First-principles data

At the r2SCAN level, the B_{N} defect (site 6 of 7) in TiZr₅HfN₇ [Cm] (substituted fraction x = 1/21) shows a density of states within about 0.4 eV of the Fermi level of 0.321 states/eV per atom. According to PBEsol, the Au_{Si} defect (4-fold site) in Pt₂Si₃ [P6₃/mmc] (substituted fraction x = 1/18) has a density of states within about 0.4 eV of the Fermi level of 0.273 states/eV per atom. At the r2SCAN+D3(BJ) level, GaAgV₂ [P2₁/m] shows a density of states within about 0.4 eV of the Fermi level of 0.669 states/eV per atom. At the r2SCAN level, Cu₂ScSi [Cmcm] shows a density of states within about 0.4 eV of the Fermi level of 0.416 states/eV per atom. According to PBEsol, the neutral Va_{Ti} defect (site 2 of 2) in BiTi₄N₂S [P6̄m2] (32 atoms/cell) has a density of states within about 0.4 eV of the Fermi level of 0.535 states/eV per atom. At the r2SCAN+SOC level, the neutral Va_{Ge} defect (5-fold site) in Ir₂LaGe₂ [P4/nmm] (30 atoms/cell) shows a density of states within about 0.4 eV of the Fermi level of 0.513 states/eV per atom. According to optB86b-vdW, Pd2AgZn [P4/mmm] has a density of states within about 0.4 eV of the Fermi level of 0.252 states/eV per atom. According to r2SCAN+SOC, the neutral Va_{Hf} defect in MoZr₂HfC₄ [R3m] (32 atoms/cell) has a density of states within about 0.4 eV of the Fermi level of 0.348 states/eV per atom.